Computed values

InPb2AgS4 (space group P2/m, no. 10) / DFT-r2SCAN / energy of formation -0.53 eV per atom
rhombohedral copper(I) iodide (space group R-3m, no. 166) / rev-vdW-DF2 / energy of formation -0.14 eV per atom [experiment: CuI (marshite, F-43m): formation enthalpy -0.351 eV/atom (298 K)]